DFT results

formula & space group & functional & result \\
\hline
HfTi3Mn2 & P4/mmm & r2SCAN & mean Bader charge (Hf) -0.31 e; mean Bader charge (Ti) 0.84 e; mean Bader charge (Mn) -1.10 e \\
Pd7Se2 & P21/c & r2SCAN & mean Bader charge (Pd) 0.02 e; mean Bader charge (Se) -0.07 e \\
YIrSi & P21/c & r2SCAN & mean Bader charge (Y) 1.76 e; mean Bader charge (Ir) -2.11 e; mean Bader charge (Si) 0.35 e \\
PaCuKSe$_{4}$ & P2$_{1}$/m & r2SCAN+rVV10 & mean Bader charge (K) 0.82 e; mean Bader charge (Cu) 0.35 e; mean Bader charge (Pa) 2.12 e; mean Bader charge (Se) -0.82 e \\
(NH4)2Cu2P6O18·8H2O & P-1 & r2SCAN+U+rVV10 & mean Bader charge (N) -1.18 e; mean Bader charge (H) 0.60 e; mean Bader charge (Cu) 1.38 e; mean Bader charge (P) 3.86 e; mean Bader charge (O) -1.46 e \\
La$_{6}$Ge$_{2}$Te$_{3}$Se & C2/m & r2SCAN+rVV10 & mean Bader charge (La) 1.56 e; mean Bader charge (Ge) -1.92 e; mean Bader charge (Te) -1.35 e; mean Bader charge (Se) -1.46 e \\
C$_{6}$H$_{10}$Br$_{4}$FeN$_{2}$ & P2$_{1}$/m & r2SCAN+rVV10 & mean Bader charge (N) -1.31 e; mean Bader charge (H) 0.16 e; mean Bader charge (Fe) 1.30 e; mean Bader charge (C) 0.33 e; mean Bader charge (Br) -0.57 e \\
GaLa$_{4}$Ge$_{3}$ & Pmm2 & r2SCAN & mean Bader charge (La) 1.25 e; mean Bader charge (Ga) -1.04 e; mean Bader charge (Ge) -1.31 e \\